Simulation summary

## Pb3Ge5 [Amm2], +0.75% biaxial strain in the (010) plane
PET-OMat-S (machine-learned potential) results
remark: doubtful: it relaxed to a cell whose proportions differ from the given one's by over 8%
mean atomic volume: 31.0 Å³/atom

## SrRh2GeP [I4mm]
PET-OMAD-S (machine-learned potential) results
mean atomic volume: 17.7 Å³/atom